Computed values

Ba1 F6 Ni1 [R-3m, #166], (11-20) slab, t_film = 3.7 Å / HISS+SOC / calculated energy band gap 5.13 eV
Cu3TaS3Te [R3m], neutral O interstitial, 32-atom cell, from the pure elements / GGA-PBEsol / ΔEf -0.77 eV